Computed values

According to r2SCAN, Y3Ir2PtIn2Sn in Amm2 has a states at the Fermi level of 0.72 per eV per atom.
At the r2SCAN level, monoclinic Ni3Te2Se4 in C2/m shows a states at the Fermi level of 0.35 per eV per atom.
According to r2SCAN, tetragonal Sn6Mn4La in I-42m has a states at the Fermi level of 0.67 per eV per atom.
According to r2SCAN, orthorhombic Ga2Cu5Ni in Pbam has a states at the Fermi level of 0.36 per eV per atom.
According to r2SCAN, tetragonal Al4V2Zr in I4/mmm has a states at the Fermi level of 0.26 per eV per atom.
According to r2SCAN, monoclinic Ti3Zr2S2 in C2/m has a states at the Fermi level of 0.55 per eV per atom.
At the r2SCAN level, SrNiRhSi2 in I-4m2 shows a states at the Fermi level of 0.65 per eV per atom.
At the r2SCAN level, Sr3IrAu in C2/m shows a states at the Fermi level of 0.59 per eV per atom.
According to r2SCAN, monoclinic Ag2PdMg8 in C2/m has a states at the Fermi level of 0.33 per eV per atom.
At the r2SCAN level, CaPd4B in Pnma shows a states at the Fermi level of 0.29 per eV per atom.
According to r2SCAN, tetragonal AlIr2Mg3Li2 in P-4m2 has a states at the Fermi level of 0.29 per eV per atom.
According to r2SCAN, hexagonal SnZnSc in P6_3/mmc has a states at the Fermi level of 0.44 per eV per atom.
According to r2SCAN, orthorhombic In2Au10Sr in Fmmm has a states at the Fermi level of 0.28 per eV per atom.
At the r2SCAN level, orthorhombic GaRh5Sc6 in Immm shows a states at the Fermi level of 0.46 per eV per atom.
At the r2SCAN level, monoclinic BiGa3In in C2/m shows a states at the Fermi level of 0.37 per eV per atom.
According to r2SCAN, tetragonal Ga2CuPd4Sc in P4/mmm has a states at the Fermi level of 0.46 per eV per atom.
At the r2SCAN level, monoclinic W3Sc2Ge4 in P2_1/c shows a states at the Fermi level of 0.34 per eV per atom.
According to r2SCAN, orthorhombic Sn3V12Si in Pmmm has a states at the Fermi level of 0.87 per eV per atom.
According to r2SCAN, tetragonal Ga2Ir2CoFeTi2 in P-4m2 has a states at the Fermi level of 0.18 per eV per atom.
According to r2SCAN+rVV10, orthorhombic NiNbSe5 in Cmcm has a states at the Fermi level of 0.22 per eV per atom.
At the r2SCAN+rVV10 level, Y6PdTe2 in P-62m shows a states at the Fermi level of 0.84 per eV per atom.
At the r2SCAN level, tetragonal PtNi2Cr in I-4m2 shows a states at the Fermi level of 0.96 per eV per atom.
According to r2SCAN+U, hexagonal Cr3CsF9 in P6/mmm has a states at the Fermi level of 0.10 per eV per atom.
At the r2SCAN level, tetragonal CuPt4PdCo2 in P4mm shows a states at the Fermi level of 0.85 per eV per atom.